Calculated properties

a perfect crystal of L12 Al3Sc, pulled normal to (111) at 0 K with the lateral lattice held and no shear, in its smallest cell, which allows no slip
functional: r²SCAN
remark: not checked against measurements
highest normal stress reached in ideal tensile deformation: 16.4 GPa

the aqueous equilibrium [Pt(C2H3O2)(H2O)3]⁺ + C2H3O2⁻ ⇌ [Pt(C2H3O2)2(H2O)2] + H2O, ligand, in any protonation state: acetate
functional: DLPNO-CCSD(T)/CBS//B3LYP-D4 plus ωB97M-V/SMD solvation with no outer waters
remark: the same calculation in ωB97M-V/SMD missed its lab check; the method's mean absolute error on like measurements is 9.5 log units
log10 of the stability constant at 25 °C: 12.4